r²SCAN gives V$_{5}$CrMn$_{4}$ (P4/mmm) a reflectivity at 450 nm of 51 %, a reflectivity at 550 nm of 48 %, a reflectivity at 633 nm of 47 % and a reflectivity at 650 nm of 48 %.
r²SCAN predicts that Ni$_{3}$RhSe$_{4}$ (P$\bar{4}$3m) has a reflectivity at 450 nm of 49 %, a reflectivity at 550 nm of 52 %, a reflectivity at 633 nm of 59 % and a reflectivity at 650 nm of 59 %.
r²SCAN predicts that Sr$_{2}$Rh$_{2}$Zn$_{15}$ (R$\bar{3}$m) has a reflectivity at 450 nm of 62 %, a reflectivity at 550 nm of 64 %, a reflectivity at 633 nm of 67 % and a reflectivity at 650 nm of 67 %.
r²SCAN gives HfNb$_{2}$Si$_{2}$ (P4/mbm) a reflectivity at 450 nm of 47 %, a reflectivity at 550 nm of 52 %, a reflectivity at 633 nm of 53 % and a reflectivity at 650 nm of 53 %.
r²SCAN gives Y$_{3}$GaSi (Cmmm) a reflectivity at 450 nm of 38 %, a reflectivity at 550 nm of 52 %, a reflectivity at 633 nm of 56 % and a reflectivity at 650 nm of 56 %.
r²SCAN gives Ti2In5 (P4/mbm) a reflectivity at 450 nm of 51 %, a reflectivity at 550 nm of 53 %, a reflectivity at 633 nm of 56 % and a reflectivity at 650 nm of 56 %.
r²SCAN gives Y$_{4}$Ru$_{2}$In$_{5}$ (P2/m) a reflectivity at 450 nm of 46 %, a reflectivity at 550 nm of 55 %, a reflectivity at 633 nm of 61 % and a reflectivity at 650 nm of 62 %.
r²SCAN gives Ru$_{2}$InP (Pmmn) a reflectivity at 450 nm of 46 %, a reflectivity at 550 nm of 42 %, a reflectivity at 633 nm of 42 % and a reflectivity at 650 nm of 43 %.
r²SCAN gives Gd$_{2}$Cu$_{2}$Tl (Cmmm) a reflectivity at 450 nm of 47 %, a reflectivity at 550 nm of 50 %, a reflectivity at 633 nm of 51 % and a reflectivity at 650 nm of 52 %.
r²SCAN predicts that TaNbPdPt (P4mm) has a reflectivity at 450 nm of 53 %, a reflectivity at 550 nm of 57 %, a reflectivity at 633 nm of 54 % and a reflectivity at 650 nm of 54 %.
r²SCAN gives BaCu$_{3}$Ge$_{2}$ (C2/m) a reflectivity at 450 nm of 45 %, a reflectivity at 550 nm of 51 %, a reflectivity at 633 nm of 53 % and a reflectivity at 650 nm of 54 %.
r²SCAN predicts that LaRuSiN (P4/nmm) has a reflectivity at 450 nm of 34 %, a reflectivity at 550 nm of 37 %, a reflectivity at 633 nm of 29 % and a reflectivity at 650 nm of 28 %.
r²SCAN predicts that InGa$_{3}$Al (C2/m) has a reflectivity at 450 nm of 86 %, a reflectivity at 550 nm of 85 %, a reflectivity at 633 nm of 84 % and a reflectivity at 650 nm of 84 %.
r²SCAN gives Y$_{3}$Pd$_{8}$Cu (R3m) a reflectivity at 450 nm of 56 %, a reflectivity at 550 nm of 57 %, a reflectivity at 633 nm of 55 % and a reflectivity at 650 nm of 54 %.
r²SCAN predicts that antiperovskite Co$_{3}$InN has a reflectivity at 450 nm of 41 %, a reflectivity at 550 nm of 47 %, a reflectivity at 633 nm of 51 % and a reflectivity at 650 nm of 51 %.
r²SCAN gives ScRh$_{3}$Ga$_{2}$ (P$\bar{3}$m1) a reflectivity at 450 nm of 43 %, a reflectivity at 550 nm of 47 %, a reflectivity at 633 nm of 48 % and a reflectivity at 650 nm of 49 %.
r²SCAN gives Sc$_{3}$CoGa$_{3}$Sn$_{2}$ (P$\bar{6}$2m) a reflectivity at 450 nm of 53 %, a reflectivity at 550 nm of 51 %, a reflectivity at 633 nm of 50 % and a reflectivity at 650 nm of 50 %.
r²SCAN predicts that Nb$_{2}$As (Pnma) has a reflectivity at 450 nm of 52 %, a reflectivity at 550 nm of 55 %, a reflectivity at 633 nm of 57 % and a reflectivity at 650 nm of 58 %.
r²SCAN gives Y$_{2}$CrAgC (P4/mmm) a reflectivity at 450 nm of 42 %, a reflectivity at 550 nm of 39 %, a reflectivity at 633 nm of 41 % and a reflectivity at 650 nm of 42 %.
r²SCAN gives ScPd$_{8}$In$_{2}$ (C2/m) a reflectivity at 450 nm of 55 %, a reflectivity at 550 nm of 55 %, a reflectivity at 633 nm of 58 % and a reflectivity at 650 nm of 58 %.
r²SCAN gives Ta4CN (C2/m) a reflectivity at 450 nm of 48 %, a reflectivity at 550 nm of 51 %, a reflectivity at 633 nm of 53 % and a reflectivity at 650 nm of 53 %.
r²SCAN predicts that Mg$_{6}$Rh$_{5}$Sn (Immm) has a reflectivity at 450 nm of 51 %, a reflectivity at 550 nm of 64 %, a reflectivity at 633 nm of 68 % and a reflectivity at 650 nm of 68 %.
r²SCAN gives Ir$_{4}$ZnAl$_{3}$ (R$\bar{3}$m) a reflectivity at 450 nm of 41 %, a reflectivity at 550 nm of 45 %, a reflectivity at 633 nm of 47 % and a reflectivity at 650 nm of 48 %.
r²SCAN predicts that LaPdPtSb2 (P4/nmm) has a reflectivity at 450 nm of 46 %, a reflectivity at 550 nm of 52 %, a reflectivity at 633 nm of 48 % and a reflectivity at 650 nm of 47 %.